Computed values

a shorted capacitor of wurtzite AlN (0001) between WSi2(110) electrodes (8 cation planes thick, tetragonal WSi2 strained to fit the film, abrupt single-domain model, polarized from bottom to top, with one N vacancy in the outermost layer at the bottom interface, one per 75 Å², neutral cell) was studied in r2SCAN+rVV10 (remark: not checked against measurements; an electrode reconstructed), where its nearest Si-to-vacancy distance (relaxed) equals 1.37 Å, its nearest N-to-vacancy distance (relaxed) equals 2.78 Å and its nearest Al-to-vacancy distance (relaxed) equals 1.89 Å.